Simulation summary

Q: What does HSE06 give for Zr4AsSeS4 (Cm) (remark: doubtful: it includes the strain energy of another functional's geometry)?
A: The mixing enthalpy with respect to C2/m Zr4AsSe5 and C2/m Zr4AsS5 is -3.386 meV/atom.

Task: estimate the PBEsol+U+SOC result for a 2D sheet of NiC4N2H8O4 (C2/m) (1L nanosheet).
Answer: valence band maximum below the vacuum level 5.9 eV

Task: estimate the HSE06 result for a sheet of GeTe (P212121) (1 layer).
Answer: calculated lowest direct bandgap 1.965 eV

Task: estimate the r2SCAN result for the (11-20) face of Zr2BTe (P63/mmc) (3.6 Å thick).
Answer: DOS near E_F (about ±0.2 eV) 0.373 states/eV per atom

Q: What does r2SCAN give for RuIr2Cu2Al4 (C2)?
A: The DOS near E_F (about ±0.4 eV) is 0.617 states/eV per atom.

Q: What does BEEF-vdW give for the (100) surface of RaAg2SnSe4 (I222) (10.5 Å film) (remark: doubtful: it includes the strain energy of another functional's geometry)?
A: The specific surface energy is 0.3 J/m^2.

Q: What does PBEsol give for PbSnS2 (P-3m1)?
A: The average volume per atom is 25 Å³/atom.

Task: estimate the r2SCAN+SOC result for Ge substituting for In in Au2In (Cmc21) (1 in 12).
Answer: DOS near E_F (about ±0.4 eV) 0.258 states/eV per atom

Q: What does PBE0 give for FeGe5N6O3 (P1) (middle pair) (remark: doubtful)?
A: The calculated largest E_g near the Fermi energy is 2.160 eV.

Q: What does PET-OMat-S (machine-learned potential) give for CaLa2Au6 (P6/mmm)?
A: The B_0 is 63 GPa.

Task: estimate the SOGGA result for ordered Sc2Co3In0.5Ga0.5 (P-3m1) (remark: doubtful).
Answer: DOS near E_F (about ±0.4 eV) 1.149 states/eV per atom, spin polarization around the Fermi energy -23.34 % and maximum local spin moment 0.343 μ_B

Task: estimate the r2SCAN result for a neutral zinc monovacancy (VZn) (12-fold site) in ScCu2Zn10 (P-1) (26 atoms/cell).
Answer: average outward relaxation of the first-neighbor shell around the defect -0.042 Å and maximum host-atom displacement 0.157 Å